DFT results

With r2SCAN+rVV10 shifted to the HSE06 gap, we obtain for BiTe2 (space group C2/m) a computed onset energy in excess of the band gap Eg of 0.04 eV, an optical absorption edge at 10 μm⁻¹ (direct transitions only) of 1.31 eV, a direct-transition absorption coefficient α(589 nm) of 53 per μm and a photovoltaic efficiency limit of a 0.5 μm film from direct optical transitions of 22.3 %.

With r2SCAN+rVV10, we obtain for C20H42S2 (space group P-1) an effective electron mass at 15° to the a direction of 1.1 m_e and an effective mass of electrons (15° from the normal to the a–c plane) of 2.4 m_e.

With r2SCAN+rVV10, we obtain for Ag3Te2Cl2 (space group C2/m) a color coordinate L* of 51, a colour parameter a* of 4, a b* value of -7 and a CIELAB chroma C* of 8.

With r2SCAN+rVV10, we obtain for RaGa2Te4 (space group I422) an electron density-of-states effective mass of 0.26 m_e, an electron effective density of states (Nc) at room temperature of 3.3e+18 cm^-3, an energy separation between the two lowest conduction bands of 2.18 eV, a mh* of 0.83 m_e, a hole density-of-states effective mass of 2.0 m_e and an effective density of states in the valence band at room temperature of 7e+19 cm^-3.

Calculations on C11H19N3O6 (space group P-1) with r2SCAN+rVV10 shifted to the HSE06 gap yield an optical absorption edge at 1 μm⁻¹ (direct transitions only) of 4.77 eV, a computed onset energy in excess of the band gap Eg of 0.09 eV, an optical absorption edge at 10 μm⁻¹ (direct transitions only) of 5.27 eV, a direct-transition absorption coefficient α(589 nm) of 0.00 per μm and a photovoltaic efficiency limit of a 0.5 μm film from direct optical transitions of 0.0 %.

Calculations on UCr2Si2 (space group I4/mmm) with DFT-r2SCAN yield a μ0M of 0.34 T and a degree of spin polarisation at the Fermi energy of 76 %.

Calculations on Tl3Sc2PaS6 (space group C2/m) with r2SCAN+rVV10 yield a net spin moment of 0.10 μB/atom.

With DFT-r2SCAN, we obtain for ScMgRuPd (space group P4mm) a N_3d(EF) of Sc in states/(eV·Sc atom) of 0.43, a N_4d(EF) of Ru in states/(eV·Ru atom) of 0.60 and a N_4d(EF) of Pd in states/(eV·Pd atom) of 0.13.

Calculations on Na3CdF6 (space group R-3) with DFT-r2SCAN yield a Cd–F nearest-neighbor distance of 2.13 Å and a Na–F nearest-neighbor distance of 2.25 Å.

With r2SCAN+rVV10, we obtain for C8H10N2 (space group P21/c) a ΔEf of -0.04 eV atom⁻¹.

Calculations on Mn2FePt5 (space group Cmmm) with DFT-r2SCAN yield a cell volume per atom of 14.7 A^3/atom.

Calculations on Na3AgU2Te6 (space group C2/m) with r2SCAN+rVV10 yield an E above hull of 38 meV per atom, a cohesive energy of the solid of 3.75 eV atom⁻¹, a crystal density of 6.35 g/cm3 and a spin-orbit-corrected formation energy per atom of -0.951 eV atom⁻¹.